formula, system, functional, remark, mean length of the stretching bonds [Å]
α-cristobalite SiO2(101) surface with 4.9 single silanol groups per nm², "band of the Hf-O stretch of O bonded to Hf and La (mixed with the Si-O stretch of OH bonded to Hf and Si; one mode per cell) at the reacting site after the step La-O-H* + HfCl4 → La-O-HfCl3* + HCl (earlier: LaCp3 binds at O-H and loses Cp as CpH, then H2O replaces the grafted group's Cp with OH, releasing CpH (twice)), computational cell 1.6 nm² in area", rev-vdW-DF2, the product may have lower forms, 1.846